{"formula": "CrBSe3", "sg": "P63/m", "xc": "PBE", "density [g/cm³]": 4.97, "energy above competing phases [meV/atom]": 113, "cohesive energy [eV/atom]": 3.88}
{"formula": "BeTi2O3", "sg": "Amm2", "case": "spin-restricted", "xc": "r²SCAN+U", "density [g/cm³]": 4.50, "states at Fermi level [per eV per atom]": 0.685}
{"formula": "Na3Fe4Sb4", "sg": "I4mm", "xc": "r²SCAN", "density [g/cm³]": 4.91, "energy above competing phases [meV/atom]": 120, "cohesive energy [eV/atom]": 3.04, "states at Fermi level [per eV per atom]": 0.17}
{"formula": "YCuW2O8", "sg": "P-1", "xc": "r²SCAN", "density [g/cm³]": 6.97, "cohesive energy [eV/atom]": 6.35}